First-principles data

When a (211) slab of lanthanum hexaboride (LaB$_{6}$) in Pm$\bar{3}$m, No. 221 is calculated with DFT (r2SCAN), the surface formation energy is 2.17 J/m^2.
We ran DFT (r2SCAN) on a (210) slab of cubic antiperovskite Ba$_{3}$SbN (remark: perhaps lowered by a distortion) and found that its surface formation energy is 0.52 J/m^2.
We ran DFT (r2SCAN) on a (111) slab of Co$_{7}$Fe in Fm$\bar{3}$m, No. 225 and found that its surface formation energy is 2.49 J/m^2.
When a (110) slab of Pd$_{9}$Ba$_{2}$Sb$_{3}$ in C2/c, No. 15 is calculated with DFT (PBEsol), the surface formation energy is 0.96 J/m^2.
When a (100) slab of Al$_{16}$Ru$_{7}$Sc$_{6}$ in Fm$\bar{3}$m, No. 225 is calculated with DFT (PBEsol), the surface formation energy is 1.97 J/m^2.
We ran DFT (r2SCAN) on a (311) slab of double perovskite DyBa$_{2}$SbO$_{6}$ (remark: may be polar) and found that its surface formation energy is 1.52 J/m^2.
We ran DFT (r2SCAN) on a (101) slab of Bi$_{2}$Si$_{2}$O$_{7}$ in P2$_{1}$/c, No. 14 (remark: perhaps lowered by a distortion) and found that its surface formation energy is 0.74 J/m^2.
We ran DFT (r2SCAN) on a (021) slab of Pd$_{3}$Sb in Pmmn, No. 59 and found that its surface formation energy is 1.10 J/m^2.
When a (11$\bar{2}$1) slab of Tl$_{3}$Pd$_{2}$Gd$_{3}$ in P$\bar{6}$2m, No. 189 is calculated with DFT (r2SCAN), the surface formation energy is 0.94 J/m^2.
We ran r2SCAN+rVV10 on a (131) slab of Sc$_{6}$BiTe$_{5}$ in C2/m, No. 12 and found that its surface formation energy is 0.58 J/m^2.
We ran DFT (r2SCAN) on the (110) surface of CdGeN2 in Pna21 and found that its surface formation energy is 1.53 J/m^2.
We ran DFT (r2SCAN) on a (201) slab of In$_{7}$AgRb$_{2}$ in P$\bar{4}$m2, No. 115 and found that its surface formation energy is 0.46 J/m^2.
We ran DFT (r2SCAN) on the (01-1) surface of Ag2PbP2O7 in P-1 and found that its surface formation energy is 0.32 J/m^2.
We ran r2SCAN+U on a (111) slab of nickel(II) selenate (NiSeO$_{4}$) in Cmcm, No. 63 and found that its surface formation energy is 0.67 J/m^2.
When a (111) slab of Sn$_{8}$Be$_{8}$SbAs$_{12}$P$_{3}$ in C2, No. 5 is calculated with DFT (r2SCAN) (remark: may be polar), the surface formation energy is 0.88 J/m^2.
When a (013) slab of RuTi$_{3}$ in Immm, No. 71 is calculated with DFT (r2SCAN), the surface formation energy is 2.28 J/m^2.
When a (121) slab of yttrium indate (YInO$_{3}$) in Pnma, No. 62 is calculated with DFT (r2SCAN), the surface formation energy is 1.28 J/m^2.
We ran r2SCAN+rVV10 on a (311) slab of SnPb in F$\bar{4}$3m, No. 216 and found that its surface formation energy is 0.60 J/m^2.
When the (10-10) surface of MoCr7 in R-3m (no spin) is calculated with DFT (r2SCAN), the surface formation energy is 3.56 J/m^2.
We ran DFT (r2SCAN) on the (010) surface of LiNb7O12 in P21/c and found that its surface formation energy is 0.95 J/m^2.
We ran DFT (r2SCAN) on a (110) slab of Bi$_{3}$SbO$_{7}$ in P$\bar{1}$, No. 2 (remark: may be polar) and found that its surface formation energy is 0.72 J/m^2.
We ran r2SCAN+rVV10 on a (102) slab of defect chalcopyrite In$_{2}$HgTe$_{4}$ and found that its surface formation energy is 0.46 J/m^2.
When the (102) surface of In2GeS in I-42d is calculated with r2SCAN+rVV10, the surface formation energy is 0.67 J/m^2.
We ran DFT (r2SCAN) on a (30$\bar{1}$) slab of NbLu$_{12}$Sb$_{3}$O$_{28}$ in C2/m, No. 12 and found that its surface formation energy is 1.01 J/m^2.
When a (20$\bar{2}$5) slab of 9R-barium ruthenium trioxide is calculated with DFT (r2SCAN), the surface formation energy is 0.99 J/m^2.
When the (31-1) surface of Sc4CN in C2/m is calculated with DFT (r2SCAN), the surface formation energy is 1.27 J/m^2.
We ran DFT (r2SCAN) on a (211) slab of CoErC$_{2}$ in Amm2, No. 38 (spin-paired calculation) and found that its surface formation energy is 1.99 J/m^2.
When a (021) slab of GaV$_{4}$N$_{2}$ in Cmcm, No. 63 is calculated with DFT (r2SCAN), the surface formation energy is 2.13 J/m^2.
We ran DFT (r2SCAN) on a (310) slab of Ag$_{3}$GeO$_{4}$ in P$\bar{4}$3n, No. 218 (remark: perhaps lowered by a distortion) and found that its surface formation energy is 0.68 J/m^2.
We ran DFT (r2SCAN) on a (107) slab of W$_{5}$Nb$_{4}$ in I4/mmm, No. 139 and found that its surface formation energy is 3.14 J/m^2.
When a (103) slab of HfPbS$_{3}$ in Pnma, No. 62 is calculated with r2SCAN+rVV10 (remark: perhaps lowered by a distortion), the surface formation energy is 0.40 J/m^2.
When a (100) slab of L12-ordered AgCu$_{3}$ is calculated with DFT (r2SCAN), the surface formation energy is 1.42 J/m^2.